Crystal & Space group & System & Functional & Remark & Result \\
\hline
In2Ga3BAl2P8 & #6 & - & SCAN & doubtful: it includes the strain energy of another functional's geometry & enthalpy of mixing ΔH_mix from the Amm2 end members InGa2AlP4 and InB2AlP4 21.93 meV per atom \\
ordered Ge0.4Si0.6 & #8 & - & AM05 & doubtful: it includes the strain energy of another functional's geometry & ΔHf 0.0 eV/atom \\
SrLa & #187 & - & SevenNet-0 (machine-learned potential) & - & G_VRH 4.88 GPa; Young's modulus (Voigt–Reuss–Hill average) 13.44 GPa; elastic modulus C11 28.26 GPa; elastic modulus C12 16.74 GPa; elastic modulus C13 11.29 GPa; elastic modulus C33 29.06 GPa \\
diiron arsenide(100) surface & #129 & 7.1 Å thick film & MACE-MPA-0 (machine-learned potential) & - & surface energy per unit area 1.2 J/m² \\
cobalt monosilicide & - & (001) slab, approximately 9 Å thick, with Ru on the outermost Co sites & DFT (PBE) & - & calculated band gap Eg 0.0 eV \\
ordered Ta0.5Nb0.5P & #44 & - & r2SCAN meta-GGA & - & DOS within ~0.4 eV of EF 0.233 states/eV per atom \\
InBSb2(11-20) surface & #156 & 6.1 Å thick film & PET-MAD-S 1.6 (machine-learned potential) & - & surface energy per unit area 0.2 J/m² \\
ordered In0.5Ga0.5BPSb & #156 & - & DFT-LDA & - & a-axis lattice constant 3.781 Å; c-axis lattice parameter 25.57 Å \\